Task: estimate the HSE06-D3(BJ)//r²SCAN+rVV10 result for the etch step (*O)SiF3 + HF(g) + H2O(g) → *OH + H2O(g) + SiF4(g) (HF breaking the last Si-O back bond, with H2O as the proton's relay; once the site has reacted with 2 HF) on amorphous SiO2 with 1.4 free OH per nm² (at the Si that starts bonded to F at 1.56, F at 1.57, F at 1.58 and O at 1.59 Å, whose 1.59 Å bond breaks, 1.45 nm² cell) (remark: r2SCAN+rVV10 missed its lab check on barriers; a higher saddle may lie on the way; one patch of a glass that a learned potential made; one site of one small amorphous model; the saddle covers only a later part of the step; the surface is metastable, as it has a lower form).
Answer: barrier height relative to the separated reactants -0.46 eV

Task: estimate the optB88-vdW//r²SCAN+rVV10 result for the reaction WCl5 → WCl4* + Cl* at a full inhibitor layer of aniline (bound by aniline → C6H6N* + ½ H2; 2.0 per nm²), less one molecule per cell, on bare W(110) (1.48 nm² cell) (remark: not checked against measurements).
Answer: TS energy relative to separated reactants -5.77 eV, activation energy E$_{a}$ referenced to the adsorbed state 0.21 eV and energy of the adsorbed products relative to the separated reactants -6.03 eV

Task: estimate the optB88-vdW//r²SCAN+rVV10 result for the reaction N-H* + Hf(NEtMe)4 → N-Hf(NEtMe)3* + HNEtMe (Hf(NEtMe)4 = tetrakis(ethylmethylamido)hafnium) at a full inhibitor layer of butanal (bound by butanal → C4H8O*; 0.9 per nm²) on a-Si$_{3}$N$_{4}$ with 4.3 NH$_{2}$/nm² and 4.3 NH/nm² (slab cell with a surface area of 1.16 nm²) (remark: not checked against measurements; its edge-sharing tetrahedra may be unusually reactive; one patch of a glass that a learned potential made; the slab has a lower form).
Answer: TS energy relative to separated reactants -0.98 eV, transition-state destabilization by the inhibitor (positive if raised), inhibited minus uninhibited surface at their respective best sites -0.02 eV, energy of the adsorbed products relative to the separated reactants -1.59 eV and reaction energy to the fully separated products, referenced to the separated reactants -1.06 eV

Task: estimate the r²SCAN+rVV10 result for the reaction Ru(chd)(CO)3 → Ru(chd)(CO)2* + CO* (Ru(chd)(CO)3 = tricarbonyl(1,3-cyclohexadiene)ruthenium) at a full inhibitor layer of pyridine (bound by pyridine → pyridine*; 2.5 per nm²) on bare Ru(0001) (1.57 nm² cell) (remark: not checked against measurements; the inhibitors move aside, over an unknown barrier; the top may be a constrained point on the way into the layer).
Answer: TS energy relative to separated reactants 0.39 eV and transition-state destabilization by the inhibitor (positive if raised), inhibited minus uninhibited surface at their respective best sites 4.46 eV

Task: estimate the rev-vdW-DF2//r²SCAN+rVV10 result for the reaction Ru(cymene)(chd) → Ru(cymene)* + chd (Ru(cymene)(chd) = (1,3-cyclohexadiene)(p-cymene)ruthenium) on amorphous Al$_{2}$O$_{3}$ with 7.2 OH per 100 Å² of surface (slab cell with a surface area of 1.11 nm²) (remark: r2SCAN+rVV10 missed its lab check on barriers; a lower path may exist; crowded by its periodic images; one patch of a glass that a learned potential made; the products lie above the transition state; the saddle may be that of another motion; the slab has a lower form).
Answer: TS energy relative to separated reactants 0.34 eV